Calculated properties

Within r2SCAN+rVV10, F/Ge(100)-(2×1) (atomic adsorption, each dimer precovered with one SH and one H, all SH on one side of the row) (coverage 0.78 per nm²) (remark: a bond of the surface opens) is found to have a shortest bond from adsorbate F to surface Ge of 1.79 Å and a shortest H-bond distance r(H···F), surface S-H donor of 2.07 Å.